Simulation summary

Formula	Space group	System	Method	Remark	Result
AlCoU (10-10)	P-62m	thickness t = 5.6 Å	r²SCAN	doubtful	work function 3.06 eV
Mo2NbReS8	Pmm2	I on the S site (I_S) (next to 1 Mo and 2 Nb), substituted fraction x = 1/16	r²SCAN+D3(BJ)-ATM	-	ΔE_sub 0.89 eV